HSE06 hybrid DFT gives Al on Zr's site next to W on Hf's site in HfZrO4 (space group Pc) (polar orthorhombic phase, Hf and Zr in alternate (001) planes, charge 0, spin 1/2, about C1 symmetry, nucleus: Al with 5 O at 1.81 to 2.06 Å, part of the defect, 3.86 Å from the atom with the most spin) a quadrupole coupling eQVzz/h of ²⁷Al of 6.93 MHz, a field-gradient asymmetry η of 0.72 and a net spin on the atom (in its Voronoi cell) of 0.000 electrons.
r²SCAN ΔSCF predicts that the N_{O}-V_{O} associate in rhombohedral perovskite lanthanum aluminate (charge +3, atom: N with 1 O at 1.64 Å, 2 Al at 1.87 to 2.21 Å and 4 La at 2.61 to 3.00 Å, part of the defect) (remark: such values missed their lab check) has a core-level N 1s binding-energy shift (relative to N on O's site at charge -1) of 3.82 eV, an initial-state part of the N 1s shift (relative to N on O's site at charge -1) of 3.68 eV and a final-state (screening) part of the N 1s shift (relative to N on O's site at charge -1) of 0.14 eV.
HSE06 hybrid DFT gives the Sb_{Si}-Te_{Si} associate in diamond cubic silicon (net spin moment: 0 μB for charge +3, 1 μB for charge +2) (remark: the pair isn't bound at some charges; such values missed their lab check) an emission width at 0 K (electron capture at charge +3) of 0.10 eV.
PBE0-D3(BJ) on r²SCAN+rVV10 geometries gives the reaction S-S + HBr → S-Br + H-S of one molecule with one S-S bond in amorphous-phase GeS2 (typical homopolar bond of 2.06 Å, target S with 1 S and 1 Ge neighbours, departing S with 1 S and 1 Ge neighbours, making 94° with the bond) (remark: the same calculation in r2SCAN+rVV10 missed its lab check on reaction energies; a learned potential made the glass) a reaction energy (from the free gas and the empty glass, negative if favourable) of 0.12 eV.
B2GP-PLYP-D3(BJ)//ωB97X-D3(BJ) gives the gas-phase dissociative ionization e⁻ + SiF3(SMe) → SiF3 + SMe⁺ (rearranged) + 2 e⁻ (remark: not checked against measurements) a thermochemical threshold energy at 0 K of 11.84 eV.
r2SCAN meta-GGA predicts that an O atom (bonded to 3 In; 3.26 Å from the defect) at an O vacancy (charge 0; the missing O was bonded to 2 In and 1 Ga; nearest metals In at 1.7 Å, Ga at 1.8 Å, In at 2.6 Å, Zn at 3.7 Å and Ga at 3.8 Å) in amorphous In-Ga-Zn oxide (In:Ga:Zn = 10:1:1) (remark: not checked against measurements; a learned potential made the glass; with the core hole its sign may differ) has an initial-state O 1s binding-energy shift (relative to its element's mean in the defect-free film) of -0.38 eV and an initial-state O 1s binding-energy shift (relative to the same atom without the defect) of 0.24 eV.
HSE06-D3//r²SCAN+rVV10 gives BCl3 on hydroxylated α-Al2O3 (0001) with 5.1 on-top OH and 5.1 bridging OH groups per nm² (intact molecule, surface coverage 0.73 nm^-2) (remark: not checked against measurements; at best metastable, as a reacted form is lower in r2SCAN+rVV10) an adsorption energy (negative if bound) of -1.45 eV.
r²SCAN+rVV10 gives the band of the bend of CH bonded to two C and Hf (mixed with the C-C stretch of CH bonded to two C and Hf; the 3rd highest in wavenumber of 6 such; 4 modes per cell) at the reacting site after the step O-H* + HfCp2Me2 → O-Hf(C5H5)2Me* + CH4 on Q³ α-cristobalite SiO2(101) surface (4.9 SiOH nm⁻²) (cell covering 1.6 square nanometres) (remark: such values missed their lab check in r2SCAN+rVV10; the product may have lower forms) a harmonic wavenumber (intensity-weighted mean) of 1085 cm-1 and a harmonic wavenumber with D in place of H of 826 cm-1.
PBE0-D3(BJ)//ωB97X-D3(BJ) gives the product complex of the gas-phase protolysis RuCp2 + CH3C(O)OH → Ru(CH3C(O)O)Cp + CpH (spin-zero state) (remark: not checked against measurements) an enthalpy at 298 K relative to the separated reactants of 96.2 kJ/mol.
r²SCAN on HSE06 geometries gives B on Si's site next to interstitial F in zinc-blende SiGe (space group F-43m) (an ordered alloy, charge -1, spin 1/2, about C3v symmetry, nucleus: Si with 4 Ge at 2.36 to 2.40 Å, 2.36 Å from the atom with the most spin, mean of 3 alike) (remark: this charge is never the stable one; probably depends on the cell's size) a net spin on the atom (in its Voronoi cell) of 0.042 electrons.
r²SCAN+rVV10//rev-vdW-DF2 predicts that MoBr2_ads + H_ads → MoBr_ads + HBr_ads on mixed Mo/Si-terminated tetragonal MoSi2(110) (remark: this method puts whole depositions too far uphill) has a reaction energy (each species adsorbed separately) of 1.98 eV.
r²SCAN on HSE06 geometries predicts that the Ge_{C}-O_{C} associate in cubic diamond (carbon) (charge -1, spin 1/2, about C1 symmetry, nucleus: C with 4 C at 1.53 to 1.55 Å, 2.32 Å from the atom with the most spin) (remark: in a test radical the isotropic part was over 25% off the all-electron value) has an isotropic ¹³C hyperfine coupling a of 25.6 MHz and an axial ¹³C hyperfine coupling b (A∥ = a + 2b) of 2.22 MHz.
PBEsol on HSE06 geometries gives the Hf_{Si}-V_{N} associate in β-silicon nitride (charge -2, spin 1/2, on the N site with 3 Si at a mean 1.74 Å, about Cs symmetry, nucleus: Si with 4 N at 1.68 to 1.75 Å, 3.03 Å from the atom with the most spin, mean of 2 alike) a net spin on the atom (in its Voronoi cell) of 0.003 electrons.
HSE06 hybrid DFT gives interstitial O near the SiO2/Al0.25Ga0.75N interfaces on both polar faces (2.4 Å into the Al0.25Ga0.75N from interface 2, the N face, (000-1), of Al0.25Ga0.75N against SiO2, bonded to 2 Al + 2 Ga at charge +2, bonded to 2 Al + 1 Ga at charge -2) (remark: one site in one model; shallow levels aren't counted; includes a wider rearrangement of the stack; the defect moves or rebonds away from this site) a stable charge with the Fermi level at the VBM of Al0.25Ga0.75N of 2 e and a stable charge with the Fermi level at the CBM of Al0.25Ga0.75N of -2 e.
r2SCAN meta-GGA gives diffusion of the substitutional Mg–V_Ru complex along the [1-10]-axis Σ3 (112) symmetric tilt grain boundary of RuAl (CsCl type) (remark: not checked against measurements) a migration barrier (along [1-10]) of 2.63 eV, a migration barrier (along [11-1]) of 3.71 eV, a migration barrier in the easiest direction minus the bulk's of 0.29 eV and a migration barrier in the easiest direction minus the bulk's, plus the segregation energy of -0.66 eV.
HSE06 hybrid DFT predicts that the In_{As} defect in CuAu-I ordered GaInAs2 (chemically ordered alloy, most stable configuration at every charge state) (remark: the spin is unsure; a charge isn't stable at this strain; not checked against measurements) has a transition level above the valence band top at -2% biaxial strain in the (001) plane (+2/+1) of -0.156 eV and a transition level above the valence band top at -1% strain under uniaxial stress along [100] of the tetragonal cell in the most favourable orientation (+2/+1) of -0.037 eV.
r²SCAN on HSE06 geometries predicts that the Co_{Ge} defect in germanium-I (at the measured lattice, charge -2, spin 3/2, about Td symmetry, nucleus: Co with 4 Ge at 2.35 to 2.36 Å, part of the defect and with the most spin) (remark: not checked against measurements) has a quadrupole coupling eQVzz/h of ⁵⁹Co of 0.00 MHz.
PBEsol ΔSCF on r²SCAN+rVV10 geometries predicts that a surface O atom (bonded to H and 3 La; 0.5 Å above the adsorbate-free surface's top heavy atom) beside reacted EtSH (split into C2H5S (on La) and H (on O)) on bare hexagonal La2O3(0001) surface (adsorbed at a surface density of 0.83 × 10¹⁴ per cm²) (remark: its lab check passed, but had no case like this; other products may be lower; a little less sure, as it converged slowly) has a core-level O 1s binding energy (from the vacuum level of the adsorbate-free surface, calibrated to one measured line) of 536.07 eV.
HSE06 hybrid DFT predicts that interstitial O in amorphous Ga-Zn oxide (Ga:Zn = 1:1) (at a site where it rests at charge 0 as a peroxide ion, with O bonded to Ga at 1.93 Å, Zn at 2.02 Å, and O bonded to Zn at 1.96 Å, Zn at 1.96 Å, Fermi level at the conduction band minimum, against ½O2) (remark: a learned potential made the glass; not checked against measurements, and a related check on crystals missed; one site in one model; may include the glass's own relaxation) has a formation energy (charge 0) of 1.40 eV and a formation energy (charge -2) of -1.45 eV.
r²SCAN on r²SCAN+rVV10 geometries gives the reaction Si-O + HBr → Si-Br + H-O of one molecule with one Si-O bond in amorphous-phase HfSiO4 (one reaction site chosen for a low transition state: 1.61 Å bond, attacked Si 4-fold coordinated by O, leaving O linked to 1 Si and 1 Hf at 109° from the bond) (remark: barely checked against measurements; a learned potential made the glass; other bonds change too; probably about 0.2 eV too low, to judge by coupled cluster on molecules; the search is unsure in glasses with a metal; the attacked bond doesn't fully break; a higher saddle may lie on the way) a transition-state energy (relative to the free gas and the empty glass) of 0.67 eV.
RPBE//rev-vdW-DF2 gives the dissociation of adsorbed SiI2 into adsorbed SiI and I on the Si/Ti-terminated Ti5Si3(0001) surface (remark: not checked against measurements; the program warned about an electronic state) a reaction energy (each species adsorbed separately) of -0.81 eV.
r2SCAN meta-GGA predicts that the Ar_{i} defect in Al3Ni2 (space group No. 164) (ground-state site, Ar next to 4 Al and 1 Ni, Al/Ni displaced from lattice positions) has a shortest Ar-Al distance of 2.23 Å, a shortest Ar-Ni distance of 2.87 Å, a distance of Ar from the nearest ideal Ni site (a vacated one) of 0.91 Å and a distance of Ar from the nearest vacated Al site of 1.7 Å.
HSE06 hybrid DFT predicts that the N_{Se} defect in Ge4Se3S (space group No. 2) (chemically ordered alloy, 2i site, 3 Ge neighbors, mean bond length 2.56 Å) (remark: a lower state may be missing; a further charge may be stable; not checked against measurements) has a highest stable charge of 0.00 e and a lowest stable charge of -1 e.
RPBE predicts that Fe at the coincidence-site-lattice interface Ru(0001)/β-Si3N4(0001) (one impurity atom per 1.58 nm², near-coincidence match of 25:3 surface cells, in-plane rotation 30°, misfit accommodated by straining Si3N4 2.6% and 2.6%) (remark: the same calculation in r2SCAN missed its lab check; an idealized interface, with no sites tried inside the Si3N4; the fracture surfaces are metastable; includes a transfer of charge that parted faces wouldn't have) has a Rice-Wang change in the work of separation per solute atom (negative if embrittling) (solute on the Si3N4 fracture surface) of 0.83 eV.
r2SCAN meta-GGA predicts that an O atom (bonded to 1 In, 2 Ga and 1 Zn; 3.30 Å from the defect) at interstitial H (charge +1; as a hydroxyl; nearest metals Zn at 2.4 Å, Ga at 2.6 Å, In at 2.7 Å, Ga at 2.9 Å and Ga at 3.3 Å) in a-In–Ga–Zn–O with cation ratio In:Ga:Zn = 1:4:1 (remark: not checked against measurements; a learned potential made the glass; without the cell's charged background, about 0.2 eV higher per unit of positive charge; with the core hole its sign may differ) has an initial-state O 1s binding-energy shift (relative to its element's mean in the defect-free film) of 0.38 eV and an initial-state O 1s binding-energy shift (relative to the same atom without the defect) of 0.04 eV.
PBE0-D3(BJ)/SMD//B3LYP-D4 gives the wet-etch step in which aqueous NH2O⁻ breaks the Si-Ge bond of the SiGe cluster model SiH(GeH3)(OH)-GeH3 (associative attack at 1 molar etchant, with 3 more water molecules included explicitly) (remark: this method missed its lab check) a Gibbs energy of the product complex relative to the separated reactants (25 °C) of -71.7 kJ/mol.
rev-vdW-DF2 predicts that Ru(C2H5)Cp(CO)2 adsorbed on Ru(0001) precovered with 7.5 CO per nm² (1.59 nm² of surface per periodic cell) has a shortest bond from adsorbate Ru to surface Ru of 2.76 Å, a shortest bond from adsorbate C to surface Ru of 2.01 Å, a shortest bond from adsorbate O to surface Ru of 2.17 Å, a longest Ru-C bond length within the adsorbate of 2.28 Å, a longest C-C bond length within the adsorbate of 1.51 Å and a longest C-O bond length within the adsorbate of 1.27 Å.
ωB97M-V/SMD//B3LYP-D4 with no outer waters predicts that Co(C2H4NO2)3⁻ (aq) (octahedral, quartet, ligand bound by 3 amine N and 3 carboxyl O; ligand, in any protonation state: glycinate) has an intrinsic atomic orbital charge on Co of 1.35 e, a mean intrinsic atomic orbital charge per glycinate ligand of -0.78 e, an intrinsic atomic orbital charge on the most positive H of 0.326 e and a spin population on Co of 2.76.
r2SCAN meta-GGA predicts that Y diffusion by exchange with a vacancy in molybdenum mononitride (space group No. 62) (on the Mo site, paired with a V_Mo, axes b < c < a) (remark: this method missed its lab check; the perfect host can distort, which makes this less sure; a structure wasn't relaxed in its final electronic state) has an activation energy of diffusion at a fixed vacancy concentration of 2.38 eV.
r²SCAN+rVV10 gives the Sb_6 cluster on a 1T-SnS2 monolayer (lowest-energy flat-lying configuration) (remark: the flat form isn't level) a shortest Sb-Sb distance within the cluster of 2.68 Å, a shortest distance to a surface S atom of 3.23 Å, a net Bader charge on the cluster of 0.34 e, a net Hirshfeld spin moment on the cluster of 0.3 μB and an adhesion energy against the free cluster frozen in this shape (positive if bound) of 0.98 eV.
LAK ΔSCF on r²SCAN geometries predicts that an In atom (neighbours O at 2.07, 2.14, 2.15, 2.19 and 2.34 Å; nearest metal In at 3.29 Å; 2.66 Å from the defect) at an O vacancy (charge +2; the missing O was bonded to 4 In; nearest metals In at 2.2 Å, In at 2.6 Å, In at 2.7 Å, In at 3.1 Å and In at 3.6 Å) in a-In–Ga–Zn–O with cation ratio In:Ga:Zn = 3:1:1 (remark: not checked against measurements; a learned potential made the glass; without the cell's charged background, about 0.2 eV higher per unit of positive charge) has a core-level In 3d binding-energy shift (relative to its element's mean in the defect-free film) of 0.44 eV.
PBEsol on HSE06 geometries predicts that an O vacancy (charge 0; 3.2 Å into the amorphous HfO2 from the interface; nearest its centre are Hf at 2.1 Å, Hf at 2.1 Å and Hf at 2.3 Å) in a stack of HfO2 on Si(001) (remark: atoms' shifts narrowly missed their lab check; one small model of the interface) has an initial-state O 1s binding-energy shift caused by the defect (one atom 2.9 Å from the defect's centre, the higher in value of 2 sorts there) of 0.14 eV, an initial-state O 1s binding-energy shift caused by the defect (one atom 3.0 Å from the defect's centre) of 0.07 eV, an initial-state O 1s binding-energy shift caused by the defect (one atom 3.1 Å from the defect's centre) of 0.06 eV, an initial-state O 1s binding-energy shift caused by the defect (one atom 3.2 Å from the defect's centre) of 0.06 eV, an initial-state O 1s binding-energy shift caused by the defect (one atom 3.4 Å from the defect's centre) of 0.01 eV and an initial-state Hf 4f binding-energy shift caused by the defect (mean over 2 atoms 3.6 Å from the defect's centre) of 0.06 eV.